At the r²SCAN level, an O atom (bonded to 2 In and 2 Zn; 3.75 Å from the defect) at interstitial H (charge -1; as a hydroxyl; nearest metals Zn at 2.5 Å, In at 2.5 Å, Zn at 2.6 Å, Zn at 2.6 Å and In at 2.7 Å) in amorphous 1:1:4 indium-gallium-zinc oxide (remark: not checked against measurements; a learned potential made the glass; it may ionize in a larger cell; metals trap two of the electrons, and in HSE06 such forms are almost never as stable as charge +1; includes a lasting rearrangement of the glass; without the cell's charged background, about 0.2 eV higher per unit of positive charge; with the core hole its sign may differ) shows an initial-state ΔBE(O 1s) vs. the O mean in the defect-free film of 0.33 eV and an initial-state O 1s core-level shift (CLS) from the same atom's binding energy in the pristine structure of 0.69 eV.
At the r²SCAN level, an O atom (bonded to 1 In, 2 Ga and 1 Zn; 2.77 Å from the defect) at an O vacancy holding one H (charge -1; as H on metal; the missing O was bonded to 1 In, 1 Ga and 2 Zn; nearest metals Zn at 1.7 Å, Zn at 1.8 Å, Ga at 1.8 Å, In at 2.6 Å and Zn at 3.3 Å) in amorphous InGaZnO4 (cooled at 270 K/ps) (remark: not checked against measurements; a learned potential made the glass; it may ionize in a larger cell; metals trap two of the electrons, and in HSE06 such forms are almost never as stable as charge +1; without the cell's charged background, about 0.2 eV higher per unit of positive charge; with the core hole its sign may differ) shows an initial-state ΔBE(O 1s) vs. the O mean in the defect-free film of -0.01 eV and an initial-state O 1s core-level shift (CLS) from the same atom's binding energy in the pristine structure of -0.34 eV.
According to r²SCAN, an O atom (bonded to 1 Ga and 3 Zn; 3.50 Å from the defect) at an O vacancy (charge 0; the missing O was bonded to 2 Ga and 2 Zn; nearest metals Zn at 1.7 Å, Ga at 1.8 Å, Ga at 1.8 Å, Zn at 2.6 Å and Zn at 3.1 Å) in gallium zinc oxide (amorphous, 1 Ga per 1 Zn) (remark: not checked against measurements; a learned potential made the glass; with the core hole its sign may differ) has an initial-state ΔBE(O 1s) vs. the O mean in the defect-free film of 0.48 eV and an initial-state O 1s core-level shift (CLS) from the same atom's binding energy in the pristine structure of 0.11 eV.
According to r²SCAN, an O atom (bonded to 4 Zn; 3.14 Å from the defect) at interstitial H (charge +1; as a hydroxyl; nearest metals Ga at 2.4 Å, Zn at 2.5 Å, Zn at 2.5 Å, Zn at 2.6 Å and Zn at 2.8 Å) in amorphous Ga-Zn oxide (Ga:Zn = 1:2) (remark: not checked against measurements; a learned potential made the glass; includes a lasting rearrangement of the glass; without the cell's charged background, about 0.2 eV higher per unit of positive charge; with the core hole its sign may differ) has an initial-state ΔBE(O 1s) vs. the O mean in the defect-free film of -0.40 eV and an initial-state O 1s core-level shift (CLS) from the same atom's binding energy in the pristine structure of 0.08 eV.
According to r²SCAN, an O atom (bonded to 2 In and 2 Zn; 3.78 Å from the defect) at an O vacancy holding two H (charge +2; as one H on metal and a hydroxyl; the missing O was bonded to 1 In and 3 Zn; nearest metals Zn at 2.0 Å, Zn at 2.0 Å, In at 2.1 Å, Zn at 2.4 Å and Zn at 3.6 Å) in amorphous 1:1:2 indium-gallium-zinc oxide (remark: not checked against measurements; a learned potential made the glass; without the cell's charged background, about 0.2 eV higher per unit of positive charge; with the core hole its sign may differ) has an initial-state ΔBE(O 1s) vs. the O mean in the defect-free film of -0.21 eV and an initial-state O 1s core-level shift (CLS) from the same atom's binding energy in the pristine structure of 0.16 eV.
According to r²SCAN, an O atom (bonded to 2 In and 2 Zn; 3.79 Å from the defect) at interstitial H (charge +1; as a hydroxyl; nearest metals Ga at 2.3 Å, Zn at 2.4 Å, Ga at 2.5 Å, Ga at 2.9 Å and In at 3.3 Å) in amorphous 2:1:2 indium-gallium-zinc oxide (remark: not checked against measurements; a learned potential made the glass; includes a lasting rearrangement of the glass; without the cell's charged background, about 0.2 eV higher per unit of positive charge; with the core hole its sign may differ) has an initial-state ΔBE(O 1s) vs. the O mean in the defect-free film of 0.40 eV and an initial-state O 1s core-level shift (CLS) from the same atom's binding energy in the pristine structure of 0.05 eV.
At the r²SCAN level, an O atom (bonded to 3 In and 1 Zn; 2.11 Å from the defect) at interstitial H (charge +1; as a hydroxyl; nearest metals In at 2.5 Å, In at 2.7 Å, In at 2.7 Å, In at 2.7 Å and Zn at 2.7 Å) in amorphous 2:2:1 indium-gallium-zinc oxide (remark: not checked against measurements; a learned potential made the glass; includes a lasting rearrangement of the glass; without the cell's charged background, about 0.2 eV higher per unit of positive charge; with the core hole its sign may differ) shows an initial-state ΔBE(O 1s) vs. the O mean in the defect-free film of 0.10 eV and an initial-state O 1s core-level shift (CLS) from the same atom's binding energy in the pristine structure of 0.24 eV.
According to r²SCAN, an O atom (bonded to 4 In; 3.92 Å from the defect) at interstitial H (charge +1; as a hydroxyl; nearest metals In at 2.5 Å, In at 2.6 Å, In at 2.9 Å, In at 3.1 Å and In at 3.3 Å) in amorphous In2O3 (a-In2O3) (remark: not checked against measurements; a learned potential made the glass; the structure isn't a minimum in HSE06; without the cell's charged background, about 0.2 eV higher per unit of positive charge; with the core hole its sign may differ) has an initial-state ΔBE(O 1s) vs. the O mean in the defect-free film of -0.13 eV and an initial-state O 1s core-level shift (CLS) from the same atom's binding energy in the pristine structure of 0.02 eV.
At the r²SCAN level, an O atom (bonded to 3 Ga; 2.55 Å from the defect) (the lower in shift of 2 such) at an O vacancy holding one H (charge -1; as H on metal; the missing O was bonded to 3 Ga; nearest metals Ga at 1.6 Å, Ga at 1.9 Å, Ga at 2.4 Å, Ga at 3.2 Å and Ga at 3.5 Å) in amorphous Ga2O3 (a-Ga2O3) (remark: not checked against measurements; a learned potential made the glass; metals trap two of the electrons, and in HSE06 such forms are almost never as stable as charge +1; without the cell's charged background, about 0.2 eV higher per unit of positive charge; with the core hole its sign may differ) shows an initial-state ΔBE(O 1s) vs. the O mean in the defect-free film of 0.16 eV and an initial-state O 1s core-level shift (CLS) from the same atom's binding energy in the pristine structure of 0.34 eV.
According to r²SCAN, an O atom (bonded to 2 Ga and 1 Zn; 3.30 Å from the defect) at an O vacancy holding one H (charge +1; as H on metal; the missing O was bonded to 3 Ga; nearest metals Ga at 1.8 Å, Ga at 2.0 Å, Ga at 2.2 Å, Ga at 3.1 Å and Zn at 3.1 Å) in amorphous 1:4:1 indium-gallium-zinc oxide (remark: not checked against measurements; a learned potential made the glass; without the cell's charged background, about 0.2 eV higher per unit of positive charge; with the core hole its sign may differ) has an initial-state ΔBE(O 1s) vs. the O mean in the defect-free film of 0.04 eV and an initial-state O 1s core-level shift (CLS) from the same atom's binding energy in the pristine structure of 0.09 eV.
According to r²SCAN, an O atom (bonded to 1 In and 3 Zn; to 1 In and 4 Zn without the defect; 3.83 Å from the defect) at interstitial H (charge -1; as H on metal; nearest metals In at 2.0 Å, In at 2.1 Å, Zn at 2.4 Å, Zn at 2.6 Å and Zn at 2.7 Å) in amorphous In-Zn oxide (In:Zn = 1:3) (remark: not checked against measurements; a learned potential made the glass; usually not the lowest form at this charge; without the cell's charged background, about 0.2 eV higher per unit of positive charge; with the core hole its sign may differ) has an initial-state ΔBE(O 1s) vs. the O mean in the defect-free film of -0.21 eV and an initial-state O 1s core-level shift (CLS) from the same atom's binding energy in the pristine structure of -0.14 eV.
According to r²SCAN, an O atom (neighbours In at 2.13 Å (which has 5 O), In at 2.17 Å (6 O), In at 2.19 Å (5 O), In at 2.19 Å (6 O); 2.37 Å from the defect) at an O vacancy holding one H (charge +1; as H on metal; the missing O was bonded to 4 In; nearest metals In at 2.0 Å, In at 2.3 Å, In at 2.6 Å, In at 2.6 Å and In at 3.5 Å) in amorphous 4:1:1 indium-gallium-zinc oxide (remark: not checked against measurements; a learned potential made the glass; without the cell's charged background, about 0.2 eV higher per unit of positive charge; with the core hole its sign may differ) has an initial-state ΔBE(O 1s) vs. the O mean in the defect-free film of 0.57 eV and an initial-state O 1s core-level shift (CLS) from the same atom's binding energy in the pristine structure of 0.70 eV.
According to r²SCAN, an O atom (bonded to 1 In, 1 Ga and 1 Zn; 2.51 Å from the defect) at an O vacancy holding two H (charge 0; as two H on metals; the missing O was bonded to 2 In and 1 Ga; nearest metals In at 1.8 Å, Ga at 1.8 Å, In at 2.3 Å, Ga at 3.1 Å and Ga at 3.2 Å) in amorphous 1:3:2 indium-gallium-zinc oxide (remark: not checked against measurements; a learned potential made the glass; with the core hole its sign may differ) has an initial-state ΔBE(O 1s) vs. the O mean in the defect-free film of -0.28 eV and an initial-state O 1s core-level shift (CLS) from the same atom's binding energy in the pristine structure of 0.09 eV.
At the r²SCAN level, an O atom (bonded to 3 In and 1 Ga; 2.89 Å from the defect) at an O vacancy holding one H (charge -1; as H on metal; the missing O was bonded to 3 In and 1 Ga; nearest metals In at 2.0 Å, Ga at 2.1 Å, In at 2.5 Å, In at 3.3 Å and In at 3.6 Å) in indium gallium oxide (amorphous, 3 In per 1 Ga) (remark: not checked against measurements; a learned potential made the glass; it may ionize in a larger cell; metals trap two of the electrons, and in HSE06 such forms are almost never as stable as charge +1; includes a lasting rearrangement of the glass; without the cell's charged background, about 0.2 eV higher per unit of positive charge; with the core hole its sign may differ) shows an initial-state ΔBE(O 1s) vs. the O mean in the defect-free film of 0.14 eV and an initial-state O 1s core-level shift (CLS) from the same atom's binding energy in the pristine structure of -0.49 eV.
According to r²SCAN, an O atom (bonded to 2 In, 1 Ga and 1 Zn; 2.79 Å from the defect) at an O vacancy holding one H (charge -1; as H on metal; the missing O was bonded to 2 In and 1 Zn; nearest metals In at 1.6 Å, In at 2.1 Å, In at 2.2 Å, Zn at 2.6 Å and Zn at 3.1 Å) in amorphous 3:1:1 indium-gallium-zinc oxide (remark: not checked against measurements; a learned potential made the glass; it may ionize in a larger cell; metals trap two of the electrons, and in HSE06 such forms are almost never as stable as charge +1; without the cell's charged background, about 0.2 eV higher per unit of positive charge; with the core hole its sign may differ) has an initial-state ΔBE(O 1s) vs. the O mean in the defect-free film of -0.07 eV and an initial-state O 1s core-level shift (CLS) from the same atom's binding energy in the pristine structure of 0.05 eV.
According to r²SCAN, an O atom (bonded to 2 In, 1 Ga and 1 Zn; 3.52 Å from the defect) at an O vacancy (charge 0; the missing O was bonded to 1 In, 1 Ga and 1 Zn; nearest metals In at 1.4 Å, Zn at 1.9 Å, Zn at 2.7 Å, Ga at 3.1 Å and In at 3.4 Å) in amorphous 4:2:3 indium-gallium-zinc oxide (remark: not checked against measurements; a learned potential made the glass; with the core hole its sign may differ) has an initial-state ΔBE(O 1s) vs. the O mean in the defect-free film of 0.15 eV and an initial-state O 1s core-level shift (CLS) from the same atom's binding energy in the pristine structure of 0.01 eV.
According to r²SCAN, an O atom (bonded to 2 In and 1 Ga; 3.92 Å from the defect) at interstitial H (charge -1; as H on metal; nearest metals Ga at 1.6 Å, In at 1.9 Å, Ga at 2.7 Å, In at 2.9 Å and Ga at 3.0 Å) in indium gallium oxide (amorphous, 1 In per 1 Ga) (remark: not checked against measurements; a learned potential made the glass; usually not the lowest form at this charge; without the cell's charged background, about 0.2 eV higher per unit of positive charge; with the core hole its sign may differ) has an initial-state ΔBE(O 1s) vs. the O mean in the defect-free film of 0.15 eV and an initial-state O 1s core-level shift (CLS) from the same atom's binding energy in the pristine structure of -0.04 eV.
According to PBEsol on HSE06 geometries, the model's only O atom bonded to two Al and two Zr in the amorphous Al2O3 in a stack of a-ZrO2-coated a-Al2O3 (remark: atoms' shifts narrowly missed their lab check; one small model of the interface; includes this model's interface dipole) has an O 1s binding energy shift in the initial-state approximation, relative to the average binding energy in the interior of the amorphous ZrO2 of -0.02 eV.
At the r²SCAN level, an O atom (bonded to 3 Ga; 3.27 Å from the defect) at interstitial H (charge +1; as a hydroxyl; nearest metals Ga at 2.4 Å, Ga at 2.6 Å, In at 2.7 Å, Ga at 2.9 Å and Ga at 3.6 Å) in amorphous In-Ga oxide (In:Ga = 1:5) (remark: not checked against measurements; a learned potential made the glass; without the cell's charged background, about 0.2 eV higher per unit of positive charge; with the core hole its sign may differ) shows an initial-state ΔBE(O 1s) vs. the O mean in the defect-free film of 0.45 eV and an initial-state O 1s core-level shift (CLS) from the same atom's binding energy in the pristine structure of 0.12 eV.
At the r²SCAN level, an O atom (bonded to 4 In; 3.92 Å from the defect) at interstitial H (charge -1; as a hydroxyl; nearest metals In at 2.4 Å, In at 2.5 Å, In at 2.6 Å, In at 2.7 Å and In at 2.9 Å) in amorphous 10:1:1 indium-gallium-zinc oxide (remark: not checked against measurements; a learned potential made the glass; the structure isn't a minimum in HSE06; it may ionize in a larger cell; metals trap two of the electrons, and in HSE06 such forms are almost never as stable as charge +1; includes a lasting rearrangement of the glass; without the cell's charged background, about 0.2 eV higher per unit of positive charge; with the core hole its sign may differ) shows an initial-state ΔBE(O 1s) vs. the O mean in the defect-free film of 0.23 eV and an initial-state O 1s core-level shift (CLS) from the same atom's binding energy in the pristine structure of -0.03 eV.
According to r²SCAN, an O atom (bonded to 2 Ga and 1 Zn; 2.94 Å from the defect) at an O vacancy (charge +2; the missing O was bonded to 1 Ga and 2 Zn; nearest metals Zn at 2.0 Å, Ga at 2.0 Å, Zn at 2.5 Å, Zn at 3.2 Å and Ga at 3.2 Å) in amorphous Ga-Zn oxide (Ga:Zn = 1:5) (remark: not checked against measurements; a learned potential made the glass; without the cell's charged background, about 0.2 eV higher per unit of positive charge; with the core hole its sign may differ) has an initial-state ΔBE(O 1s) vs. the O mean in the defect-free film of 1.13 eV and an initial-state O 1s core-level shift (CLS) from the same atom's binding energy in the pristine structure of 0.93 eV.
According to r²SCAN, an O atom (bonded to 1 In, 1 Ga and 2 Zn; 3.12 Å from the defect) at an O vacancy holding one H (charge +1; as H on metal; the missing O was bonded to 1 In and 2 Zn; nearest metals Zn at 1.9 Å, In at 2.1 Å, Zn at 2.4 Å, Zn at 3.0 Å and Zn at 3.0 Å) in amorphous 1:3:6 indium-gallium-zinc oxide (remark: not checked against measurements; a learned potential made the glass; without the cell's charged background, about 0.2 eV higher per unit of positive charge; with the core hole its sign may differ) has an initial-state ΔBE(O 1s) vs. the O mean in the defect-free film of 0.19 eV and an initial-state O 1s core-level shift (CLS) from the same atom's binding energy in the pristine structure of 0.21 eV.
According to r²SCAN, an O atom (bonded to 2 Ga and 1 Zn; 3.19 Å from the defect) at an O vacancy (charge 0; the missing O was bonded to 2 In and 2 Zn; nearest metals Zn at 1.7 Å, In at 2.0 Å, Zn at 2.3 Å, In at 2.5 Å and In at 3.2 Å) in amorphous In-Ga-Zn oxide (In:Ga:Zn = 3:1:2) (remark: not checked against measurements; a learned potential made the glass; it may ionize in a larger cell; with the core hole its sign may differ) has an initial-state ΔBE(O 1s) vs. the O mean in the defect-free film of 0.08 eV and an initial-state O 1s core-level shift (CLS) from the same atom's binding energy in the pristine structure of -0.04 eV.
According to r²SCAN, an O atom (bonded to 2 In and 2 Zn; 3.94 Å from the defect) at interstitial H (charge +1; as a hydroxyl; nearest metals Zn at 2.2 Å, Ga at 2.4 Å, In at 2.5 Å, In at 2.8 Å and In at 2.9 Å) in amorphous 5:1:3 indium-gallium-zinc oxide (remark: not checked against measurements; a learned potential made the glass; without the cell's charged background, about 0.2 eV higher per unit of positive charge; with the core hole its sign may differ) has an initial-state ΔBE(O 1s) vs. the O mean in the defect-free film of 0.14 eV and an initial-state O 1s core-level shift (CLS) from the same atom's binding energy in the pristine structure of 0.07 eV.
At the r²SCAN level, an O atom (bonded to 3 Ga; 3.26 Å from the defect) at interstitial H (charge -1; as H on metal; nearest metals Zn at 1.6 Å, In at 2.2 Å, Ga at 2.2 Å, Ga at 3.3 Å and Zn at 3.6 Å) in amorphous In-Ga-Zn oxide (In:Ga:Zn = 1:2:1) (remark: not checked against measurements; a learned potential made the glass; usually not the lowest form at this charge; includes a lasting rearrangement of the glass; without the cell's charged background, about 0.2 eV higher per unit of positive charge; with the core hole its sign may differ) shows an initial-state ΔBE(O 1s) vs. the O mean in the defect-free film of 0.22 eV and an initial-state O 1s core-level shift (CLS) from the same atom's binding energy in the pristine structure of 0.02 eV.